First-principles data

Zr2CN (R-3m), (11-20) surface, 4.9 Å film by DFT-PBE (remark: doubtful: it includes the strain energy of another functional's geometry) => E$_{surf}$ 3.12 J/m^2